Simulation summary

## As7 Ge4 In1 Rb2 [Cm]
HSE06 results
theoretical least direct gap: 0.12 eV

## NaTa3O8 [Ibam]
HSE06 results
theoretical least direct gap: 4.44 eV